First-principles data

According to r2SCAN meta-GGA, amorphous Sn68In32 oxide (remark: a learned potential made the glass) has a static dielectric constant of 15.838.
According to r2SCAN meta-GGA, non-crystalline In$_{0.88}$Sn$_{0.07}$Si$_{0.05}$O$_{1.56}$ (remark: a learned potential made the glass) has a static dielectric constant of 14.544.
At the r2SCAN meta-GGA level, non-crystalline As$_{0.08}$Se$_{0.86}$S$_{0.06}$ (remark: a learned potential made the glass) shows a static dielectric constant of 8.672.
According to r2SCAN meta-GGA, non-crystalline In$_{0.46}$Zn$_{0.36}$Sn$_{0.18}$O$_{1.41}$ (remark: a learned potential made the glass) has a static dielectric constant of 14.880.
According to r2SCAN meta-GGA, non-crystalline Ge$_{0.49}$Sb$_{0.07}$Te$_{0.22}$Se$_{0.22}$ (remark: a learned potential made the glass) has a static dielectric constant of 23.840.
According to r2SCAN meta-GGA, non-crystalline As$_{0.07}$Te$_{0.2}$S$_{0.73}$ (remark: a learned potential made the glass) has a static dielectric constant of 11.432.
According to r2SCAN meta-GGA, amorphous B64Al36 oxide (remark: a learned potential made the glass) has a static dielectric constant of 4.826.